* LaRuIn [C2/m]: r2SCAN La 5d PDOS at EF (states/eV/La atom) 0.33, La 4f PDOS at EF (states/eV/La atom) 0.084, Ru 4d PDOS at EF (states/eV/Ru atom) 0.76, In 5s PDOS at EF (states/eV/In atom) 0.036, In 5p PDOS at EF (states/eV/In atom) 0.55